Computed values

rev-vdW-DF2 predicts that GeBi₂Se₄ [#160] has a hole effective mass (harmonic mean over directions) of 0.382 mₑ.